Calculated properties

| Compound | System | Method | Remark | Result |
|---|---|---|---|---|
| amorphous-phase Hf2Si2O5N2 | reaction Si-O + HBr → Si-Br + H-O of one molecule with one Si-O bond, product of the attack on Si with 3 O and 1 N neighbours, at one 1.61 Å bond chosen for a low-lying transition state, the departing O joined to 2 Si at 176° to the bond | r²SCAN+rVV10 | a learned potential made the glass; other bonds change too; the attacked bond doesn't fully break | distance between the attacked Si and the leaving O 1.81 Å; distance between the attacked Si and the Br of the molecule 2.54 Å; internuclear distance r from the transferred H to the Br of the attacking molecule 2.19 Å; d(O_leaving–H_transferred) 1.00 Å |
| CH2-bridged OSG (SiCOH) with CH2 at 25% of the bridging sites (modeled as Si32C16O48H32) | reaction Si-O + H2S → Si-SH + H-O of one molecule with one Si-O bond, encounter complex before reaction at one typical 1.62 Å bond, first shell of attacked Si: 4 O, of departing O: 2 Si, angle at O 136° | r²SCAN+rVV10 | the glass is a bond-switching model | distance between the attacked Si and the leaving O 1.62 Å; distance between the attacked Si and the S of the molecule 3.69 Å; internuclear distance r from the transferred H to the S of the attacking molecule 1.34 Å; d(O_leaving–H_transferred) 2.72 Å |
| amorphous-phase CaMgSi2O6 | reaction Si-O + NH3 → Si-NH2 + H-O of one molecule with one Si-O bond, at one 1.6 Å bond picked as typical, with the attacked Si bonded to 4 O, and the leaving O to 1 Si, 1 Mg and 1 Ca at angles of 118° and 144° to the bond, with the molecule beside it, before it reacts | r²SCAN+rVV10 | a learned potential made the glass; other bonds change too | distance between the attacked Si and the leaving O 1.60 Å; distance between the attacked Si and the N of the molecule 3.09 Å; internuclear distance r from the transferred H to the N of the attacking molecule 1.03 Å; d(O_leaving–H_transferred) 2.44 Å |
| amorphous-phase TiSi2O6 | reaction Si-O + NH3 → Si-NH2 + H-O of one molecule with one Si-O bond, reacting bond Si–O, d = 1.64 Å, one site picked for a low TS, attacked Si: 4 O neighbours, leaving O: 1 Si, 1 Ti neighbours at 140° to the bond, initial state with the molecule next to it | r²SCAN+rVV10 | a learned potential made the glass; other bonds change too | distance between the attacked Si and the leaving O 1.64 Å; distance between the attacked Si and the N of the molecule 4.16 Å; internuclear distance r from the transferred H to the N of the attacking molecule 1.02 Å; d(O_leaving–H_transferred) 4.24 Å |
| phosphosilicate glass with one P to eight Si (modelled as Si32P4O74) | reaction Si-O + H2S → Si-SH + H-O of one molecule with one Si-O bond, at one 1.62 Å bond picked as typical, with the attacked Si bonded to 4 O, and the leaving O to 2 Si at an angle of 141° to the bond, with the molecule beside it, before it reacts | r²SCAN+rVV10 | the glass is a bond-switching model | distance between the attacked Si and the leaving O 1.62 Å; distance between the attacked Si and the S of the molecule 3.54 Å; internuclear distance r from the transferred H to the S of the attacking molecule 1.33 Å; d(O_leaving–H_transferred) 2.35 Å |
| OSG network (SiCOH) of composition Si30C10O55H30 with a third as many CH3 groups as silicon atoms | reaction Si-O + H2S → Si-SH + H-O of one molecule with one Si-O bond, at one 1.63 Å bond picked for a low product, with the attacked Si bonded to 3 O and 1 C, and the leaving O to 2 Si at an angle of 151° to the bond, with the molecule beside it, before it reacts | r²SCAN+rVV10 | the glass is a bond-switching model | distance between the attacked Si and the leaving O 1.64 Å; distance between the attacked Si and the S of the molecule 3.89 Å; internuclear distance r from the transferred H to the S of the attacking molecule 1.34 Å; d(O_leaving–H_transferred) 2.08 Å |
| FSG (SiOF) with 7 at.% F (modeled as Si36F8O68) | reaction Si-O + HBr → Si-Br + H-O of one molecule with one Si-O bond, encounter complex before reaction at one typical 1.62 Å bond, first shell of attacked Si: 4 O, of departing O: 2 Si, angle at O 150° | r²SCAN+rVV10 | the glass is a bond-switching model | distance between the attacked Si and the leaving O 1.62 Å; distance between the attacked Si and the Br of the molecule 3.78 Å; internuclear distance r from the transferred H to the Br of the attacking molecule 1.43 Å; d(O_leaving–H_transferred) 4.17 Å |
| SiOₓ (amorphous, x = 1.5, cell formula Si44O66) | reaction Si-O + H2 → Si-H + H-O of one molecule with one Si-O bond, at one 1.63 Å bond picked as typical, with the attacked Si bonded to 3 O and 1 Si, and the leaving O to 2 Si at an angle of 146° to the bond, with the molecule beside it, before it reacts | r²SCAN+rVV10 | the glass is a bond-switching model | distance between the attacked Si and the leaving O 1.63 Å; internuclear distance r between the target silicon and the molecule's hydrogen atom that attacks it 4.10 Å; attacking hydrogen–transferred hydrogen separation 0.74 Å; d(O_leaving–H_transferred) 2.48 Å |